{"compound": "Sn2GeTe3", "space_group": "P-3m1", "system": "+2% biaxial strain in the (11-20) plane", "method": "PET-MAD-S 1.6 (machine-learned potential)", "energy relative to the unstrained structure [meV/atom]": 5.967, "half-trace of the in-plane stress tensor (compression negative) [GPa]": 1.508}
{"compound": "Mg4VN4", "space_group": "P-43m", "system": "-1.2% biaxial strain in the (110) plane", "method": "PET-OMat-S (machine-learned potential)", "energy relative to the unstrained structure [meV/atom]": 2.749, "half-trace of the in-plane stress tensor (compression negative) [GPa]": -3.014}
{"compound": "orthorhombic KBiZr₂O₆", "space_group": "Pmm2", "system": "+1.2% axial strain in the [010] direction", "method": "MACE-MPA-0 (machine-learned potential)", "energy relative to the unstrained structure [meV/atom]": 1.006, "σ (uniaxial, tension positive) [GPa]": 1.761}
{"compound": "trigonal InGa₂PAs₂", "space_group": "P3m1", "system": "-1.2% axial strain in the [11̄00] direction", "method": "CHGNet 0.3.0 (machine-learned potential)", "energy relative to the unstrained structure [meV/atom]": 0.427, "σ (uniaxial, tension positive) [GPa]": -0.439}
{"compound": "monoclinic Sr₆Ru₂ZnO₁₂", "space_group": "C2/m", "system": "(001)-plane biaxial strain: +2.25%", "method": "PBE", "energy relative to the unstrained structure [meV/atom]": 7.346, "half-trace of the in-plane stress tensor (compression negative) [GPa]": 3.695}
{"compound": "trigonal Ga₂AlP₃", "space_group": "P3m1", "system": "uniaxial strain ∥ [11̄00]: +2.4%, transverse dimensions constant", "method": "GFN1-xTB (tight binding)", "energy relative to the unstrained structure [meV/atom]": 4.863, "σ (uniaxial, tension positive) [GPa]": 2.884}
{"compound": "trigonal Zn₂SSe", "space_group": "P3m1", "system": "(0001)-plane biaxial strain: +3%", "method": "PBEsol", "energy relative to the unstrained structure [meV/atom]": 15.08, "half-trace of the in-plane stress tensor (compression negative) [GPa]": 3.865}
{"compound": "trigonal NbSeTe", "space_group": "P3m1", "system": "(0001)-plane biaxial strain: -1.2%", "method": "LDA", "remark": "doubtful: it includes the strain energy of another functional's geometry", "energy relative to the unstrained structure [meV/atom]": 0.660}
{"compound": "Al4AsSb3", "space_group": "I-42m", "system": "+2.4% biaxial strain in the (001) plane, other dimensions held", "method": "PET-OMAD-S (machine-learned potential)", "energy relative to the unstrained structure [meV/atom]": 11.43, "half-trace of the in-plane stress tensor (compression negative) [GPa]": 2.647}
{"compound": "MgCr6Al2GaAs3", "space_group": "P-6m2", "system": "+0.5% biaxial strain in the (0001) plane", "method": "PET-OMAD-S (machine-learned potential)", "energy relative to the unstrained structure [meV/atom]": 0.769, "half-trace of the in-plane stress tensor (compression negative) [GPa]": 1.782}
{"compound": "tetragonal Ba₂HfZrO₆", "space_group": "P4/mmm", "system": "biaxially strained by -2.4% in the (110) plane, cell otherwise fixed", "method": "PET-MAD-S 1.6 (machine-learned potential)", "energy relative to the unstrained structure [meV/atom]": 21.52, "half-trace of the in-plane stress tensor (compression negative) [GPa]": -10.37}
{"compound": "orthorhombic Ba₂TiSnO₆", "space_group": "Pmm2", "system": "(001)-plane biaxial strain: -1%", "method": "rigid-ion Morse (force field)", "remark": "doubtful", "energy relative to the unstrained structure [meV/atom]": 2.264, "half-trace of the in-plane stress tensor (compression negative) [GPa]": -2.760}
{"compound": "monoclinic Ti₆CN₅", "space_group": "P2/m", "system": "uniaxial strain ∥ [010]: +3%, transverse dimensions constant", "method": "PBEsol", "energy relative to the unstrained structure [meV/atom]": 13.41, "σ (uniaxial, tension positive) [GPa]": 15.16}
{"compound": "tetragonal RuNiAl₂", "space_group": "P4/mmm", "system": "-0.5% axial strain in the [100] direction", "method": "PET-OMat-S (machine-learned potential)", "energy relative to the unstrained structure [meV/atom]": 0.210, "σ (uniaxial, tension positive) [GPa]": -1.011}
{"compound": "monoclinic W₄MoN₅", "space_group": "Cm", "system": "-1% axial strain in the [100] direction", "method": "PET-MAD-S 1.6 (machine-learned potential)", "energy relative to the unstrained structure [meV/atom]": 1.092, "σ (uniaxial, tension positive) [GPa]": -3.455}
{"compound": "InGaPSb", "space_group": "R3m", "system": "+2.25% shear strain between [0001] and [1-100]", "method": "SevenNet-l3i5 (machine-learned potential)", "energy relative to the unstrained structure [meV/atom]": 0.874, "tangential stress [GPa]": 0.439}
{"compound": "monoclinic TaNbO₅", "space_group": "P2/m", "system": "(001)-plane biaxial strain: +0.75%", "method": "PBE", "energy relative to the unstrained structure [meV/atom]": 0.161, "half-trace of the in-plane stress tensor (compression negative) [GPa]": 0.432}
{"compound": "tetragonal SrPbTi₂O₆", "space_group": "P4/mmm", "system": "(001)-plane biaxial strain: +2.25%", "method": "PET-MAD-S 1.6 (machine-learned potential)", "energy relative to the unstrained structure [meV/atom]": 12.40, "half-trace of the in-plane stress tensor (compression negative) [GPa]": 7.053}
{"compound": "orthorhombic RhTe₂", "space_group": "Pnnm", "system": "-0.5% axial strain in the [010] direction", "method": "PET-OMat-S (machine-learned potential)", "energy relative to the unstrained structure [meV/atom]": 0.171, "σ (uniaxial, tension positive) [GPa]": -0.452}
{"compound": "orthorhombic GeSiO₄", "space_group": "Cmmm", "system": "(100)-plane biaxial strain: -0.5%", "method": "rigid-ion Morse (force field)", "energy relative to the unstrained structure [meV/atom]": 0.804, "half-trace of the in-plane stress tensor (compression negative) [GPa]": -2.916}
{"compound": "wurtzite ZnS", "space_group": "P6₃mc", "system": "(0001)-plane biaxial strain: -0.8%", "method": "Stillinger-Weber (force field)", "energy relative to the unstrained structure [meV/atom]": 0.893, "half-trace of the in-plane stress tensor (compression negative) [GPa]": -0.948}
{"compound": "monoclinic InGa₄AlN₆", "space_group": "Cm", "system": "(010)-plane biaxial strain: +2%", "method": "PET-OMat-S (machine-learned potential)", "energy relative to the unstrained structure [meV/atom]": 10.42, "half-trace of the in-plane stress tensor (compression negative) [GPa]": 6.635}
{"compound": "NbWSi4", "space_group": "C2/m", "system": "+1.5% uniaxial strain along [010], other dimensions held", "method": "PET-OMAD-S (machine-learned potential)", "energy relative to the unstrained structure [meV/atom]": 3.030, "σ (uniaxial, tension positive) [GPa]": 4.566}
{"compound": "orthorhombic Ta₂NbSi₆", "space_group": "C222", "system": "(001)-plane biaxial strain: -1.5%", "method": "SCAN", "remark": "doubtful: it includes the strain energy of another functional's geometry", "energy relative to the unstrained structure [meV/atom]": 1.567}